Computed values

LDA (VWN) gives Nb₂Pd₂LiAg in Amm2 a density of states within about 0.2 eV of the Fermi level of 0.776 states/eV per atom.
DFT-HSE06 gives TiNbAu in P4/nmm (16 GPa) a density of states within about 0.2 eV of the Fermi level of 0.680 states/eV per atom.
rMS-RPBEl gives HfSi in Fm3̄m a density of states within about 0.2 eV of the Fermi level of 0.274 states/eV per atom and a mean Fermi velocity of 4.585 10⁵ m/s.
DFT (LDA) gives V2In in I4/mmm a density of states within about 0.2 eV of the Fermi level of 0.688 states/eV per atom and a mean Fermi velocity of 3.520 10⁵ m/s.
optPBE-vdW gives GaB4P4Sb in Imm2 a density of states within about 0.2 eV of the Fermi level of 0.026 states/eV per atom.
DFT-HSE06 gives BaAuGe₃ in I4mm (lattice parameters set to BaIrGe₃ values) a density of states within about 0.2 eV of the Fermi level of 0.172 states/eV per atom.
DFT-PBEsol predicts that MgY₂Ag in P4/mmm has a density of states within about 0.2 eV of the Fermi level of 0.989 states/eV per atom, a mean Fermi velocity of 2.509 10⁵ m/s, a shear modulus (Hill average) of 27.64 GPa, a Young's modulus (Hill average) of 70.97 GPa, an elastic constant C11 of 81.44 GPa and an elastic constant C12 of 49.97 GPa.
vdW-DF gives CuPtAl₂ in Cmmm (lattice parameters set to IrPtAl₂ values) a density of states within about 0.2 eV of the Fermi level of 0.266 states/eV per atom and a mean Fermi velocity of 8.463 10⁵ m/s.
DFT-HSE06 predicts that Pt2RhAl in P4/mmm has a density of states within about 0.2 eV of the Fermi level of 0.432 states/eV per atom and a mean Fermi velocity of 6.710 10⁵ m/s.
rVV10 gives Mo3S4Se2 in P3m1 a density of states within about 0.2 eV of the Fermi level of 0.490 states/eV per atom.
DFT-PBEsol gives TiNb₂WP₄ in Pmm2 a density of states within about 0.2 eV of the Fermi level of 0.287 states/eV per atom, a shear modulus (Hill average) of 118.2 GPa, a Young's modulus (Hill average) of 296.6 GPa, a Poisson's ratio (Hill average) of 0.255, a longitudinal speed of sound in a polycrystal of 6.922 km/s and a transverse speed of sound in a polycrystal of 3.972 km/s.
SG4 gives Ti5Ru in Cmmm a density of states within about 0.2 eV of the Fermi level of 1.270 states/eV per atom.
MS0 gives Zr2RhGe in P21/m a density of states within about 0.2 eV of the Fermi level of 0.820 states/eV per atom.
rVV10 predicts that TiSn₂S₆ in P3̄1m (remark: doubtful) has a density of states within about 0.2 eV of the Fermi level of 0.203 states/eV per atom.
DFT (LDA) gives ordered Ta₀.₅Nb₁.₅CSb in P3m1 a density of states within about 0.2 eV of the Fermi level of 0.534 states/eV per atom.
DFT-PBEsol gives WMoRhCu in Pmmm a density of states within about 0.2 eV of the Fermi level of 0.937 states/eV per atom, a mean Fermi velocity of 3.611 10⁵ m/s, a shear modulus (Hill average) of 98.23 GPa, a Young's modulus (Hill average) of 262.9 GPa, a Drude plasma energy (mean over directions) of 5.970 eV and a resistivity times mean free path, ρλ (mean over directions) of 6.652 10⁻¹⁶ Ω m².